Formula, Symmetry, Functional, Result
trigonal Cr₂SbO₆, #163, r²SCAN, energy of formation -1.91 eV per atom
MgTiNbSn, Ama2, r²SCAN, net moment 0.00 μB per atom
hexagonal KLi₂Gd₂As₃, #187, r²SCAN, calculated band gap 0.00 eV
trigonal Pt₃GeBi₅, #157, r2SCAN+rVV10, volume 24.7 Å³ per atom